First-principles data

Within r2SCAN, a (010)-oriented slab of MgZn2S3 (~12 Å slab cut parallel to {110} of the cubic parent structure, with Te occupying the outermost S sites) is found to have an electron affinity of 3.01 eV.
Within PBEsol, the (010) face of marcasite-type nickel diantimonide (12.5-Å-thick slab) is found to have a surface energy of 0.97 J/m².